Simulation summary

Q: What does r²SCAN+U give for CsCr2F6 (I41/amd)?
A: The D_calc is 4.04 g/cc, the E_hull (compound itself excluded from the hull) is 9 meV/atom and the density of states at the Fermi level is 0.15 per eV per atom.

Task: estimate the r²SCAN+rVV10 result for trigonal SnAs₄Te₄ (P3̄m1).
Answer: E_form 0.00 eV per atom

Q: What does r²SCAN+U give for NaFePd2O6 (P21/m)?
A: The D_calc is 4.89 g/cc.

Task: estimate the r2SCAN result for Cs3LiCd2Sn2 (C2/m).
Answer: net magnetic moment μ 0.00 μ_B/atom